Calculated properties

Within r2SCAN+rVV10, amorphous Ge–Te–Se (26 at.% Ge, 67 at.% Te and 7 at.% Se) (remark: a learned potential made the glass) is found to have a density of 5.360 g/cm³, a Young's modulus of 19.749 GPa, a mean coordination of 2.607, a mean bond length of 2.659 Å and a formation energy of 0.037 eV/atom.
amorphous Ga–Sb–Te–Se (14 at.% Ga, 6 at.% Sb, 46.4 at.% Te and 33.6 at.% Se) was studied in a learned potential, where its density equals 5.279 g/cm³, its number density equals 30.922 atoms/nm³ and its mean coordination equals 2.610.
amorphous Sr-Si-Ta-O-N (cation ratio Sr:Si:Ta = 52:36:12, N/(N+O) = 0.15) was studied in a learned potential, where its density equals 4.399 g/cm³, its number density equals 64.545 atoms/nm³ and its mean coordination of the cations equals 5.634.
amorphous Zr–Cu (73 at.% Zr and 27 at.% Cu) was studied in r2SCAN (remark: a learned potential made the glass), where its density equals 6.914 g/cm³, its mean coordination equals 12.2, its mean bond length equals 3.054 Å and its formation energy equals 0.019 eV/atom.
Within r2SCAN+rVV10, amorphous aluminum yttrium oxide (Y/(Al+Y) = 0.37) (remark: a learned potential made the glass) is found to have a density of 4.01 g/cm³.
Within r2SCAN+rVV10, amorphous Sb36Ge34Te30 (remark: a learned potential made the glass) is found to have a density of 5.79 g/cm³.
amorphous As–Sb–Se (18 at.% As, 27 at.% Sb and 55 at.% Se) was studied in r2SCAN+rVV10 (remark: a learned potential made the glass), where its density equals 5.04 g/cm³.
amorphous Ti59Al18Zr18Si5 oxide was studied in r2SCAN+rVV10 (remark: a learned potential made the glass), where its density equals 3.98 g/cm³.
amorphous Zn33Ga30In23Al14 oxide was studied in r2SCAN+rVV10 (remark: a learned potential made the glass), where its density equals 5.36 g/cm³.
Within r2SCAN+rVV10, amorphous AlSiZrOx (Al:Si:Zr = 80:14:6) (remark: a learned potential made the glass) is found to have a density of 3.25 g/cm³.
amorphous HfZrTaOx (Hf:Zr:Ta = 73:22:5) was studied in r2SCAN+rVV10 (remark: a learned potential made the glass), where its density equals 8.531 g/cm³, its Young's modulus equals 140.495 GPa, its mean coordination of the cations equals 6.429, its mean bond length equals 2.105 Å and its formation energy equals -3.675 eV/atom.
amorphous SiBLiPOx (Si:B:Li:P = 59:27:8:6) was studied in r2SCAN+rVV10 (remark: a learned potential made the glass), where its density equals 2.203 g/cm³, its Young's modulus equals 52.230 GPa, its mean coordination of the cations equals 3.701, its mean bond length equals 1.582 Å and its formation energy equals -2.793 eV/atom.